DFT results

double perovskite NbYBa₂O₆, +0.5% biaxial strain parallel to (111); DFT (PBE); lowest optical phonon at the zone centre (negative if imaginary) -88.46 cm⁻¹
GaI₃O₉ (space group P6₃), fixed AlI₃O₉ cell; r2SCAN meta-GGA; lowest optical phonon at the zone centre (negative if imaginary) 74.73 cm⁻¹; mean electronic relative permittivity 3.997; long-wavelength refractive index (mean over directions) 1.999; birefringence (extraordinary less ordinary index) -0.097